DFT results

We ran PBE0-D3(BJ)//ωB97X-D3(BJ) on the gas-phase reaction HfCpCl3 + SiH(OSiH3)3 → Hf(Si(OSiH3)3)CpCl2 + HCl (second reactant: a molecular model of a hydride; surface modeled: silica) (remark: not checked against measurements; another of the model's groups binds in the highest saddle, which may lie too low) and found that its activation enthalpy at 298 K (from separated reactants, singlet path) is 183.9 kJ/mol.
We ran RPBE//PBE0-D3(BJ) on the gas-phase reaction Zn(C2H5)(dmap) → ZnH(C2H5) + CH3N(CH3)CH2C(CH3)O (dmap: 1-dimethylamino-2-propoxide) (remark: the same calculation in ωB97M-V missed its lab check on main-group barriers) and found that its activation enthalpy at 298 K (one step) is 125.5 kJ/mol.
When the gas-phase reaction GaH2(NH2) → GaH + NH3 is calculated with PBE0-D3(BJ) (remark: not checked against measurements), the activation enthalpy at 298 K (one step) is 250.2 kJ/mol and the activation entropy at 298 K and 1 bar (one step) is 10 J/(mol K).
When the gas-phase reaction MoCl4(PMe3)2 + H2 → MoHCl3(PMe3)2 + HCl is calculated with PBE0-D3(BJ) (remark: not checked against measurements; oxidative addition wasn't searched), the activation enthalpy at 298 K (one step, from separated reactants) is 104.1 kJ/mol and the activation entropy at 298 K and 1 bar (one step, from separated reactants) is -121 J/(mol K).